Simulation summary

Gd2WO6 in P212121, (010) surface, ending in Gd over O / r2SCAN / theoretical gap at face 3.44 eV
Ag3AsSe3 in R3c, (11-20) surface, ending in Ag over AgSe / r2SCAN / theoretical gap at face 1.02 eV
ilmenite-type MnZnO$_{3}$, (0001) surface plane, top layer Zn, then 3 O / r2SCAN+U / theoretical gap at face 2.07 eV
BaSbO2Cl in Cmcm, (130) surface, ending in Cl over SbO2 / r2SCAN / theoretical gap at face 3.18 eV
BaGe$_{2}$F$_{6}$ in C2/c, (110) surface plane, top layer F, then Ba / r2SCAN / theoretical gap at face 5.00 eV
TiMnF$_{6}$ in Fm$\bar{3}$m, (110) surface plane, top layer 2 F, then MnTiF$_{2}$ / r2SCAN+U / theoretical gap at face 2.41 eV
CrFeY$_{2}$O$_{6}$ in P2$_{1}$/c, (10$\bar{1}$) surface plane, top layer O, then 2 O and Y / r2SCAN+U / theoretical gap at face 1.68 eV
C$_{5}$H$_{6}$N$_{3}$NaO$_{7}$ in P2$_{1}$/m, (100) surface plane, top layer 2 H, then H$_{2}$O$_{4}$ / r2SCAN+rVV10 / theoretical gap at face 1.99 eV